Calculated properties

Calculations on HgZnS2 [R3m] (at 4 GPa) with PBE (remark: without LO-TO splitting) yield a highest phonon wavenumber at q = 0 (without LO–TO splitting) of 335 cm^-1.
Calculations on GeSi4C [Imm2, orthorhombic] with GFN1-xTB (tight binding) (remark: without LO-TO splitting) yield a highest phonon wavenumber at q = 0 (without LO–TO splitting) of 502 cm^-1.
Calculations on Fe3Li3Se4 [Cm] with PET-OMat-S (machine-learned potential) (remark: not the ground state; without LO-TO splitting) yield a highest phonon wavenumber at q = 0 (without LO–TO splitting) of 377 cm^-1.
With PBEsol, we obtain for V2WTi [Fm-3m, cubic] (remark: without LO-TO splitting) a highest phonon wavenumber at q = 0 (without LO–TO splitting) of 263 cm^-1.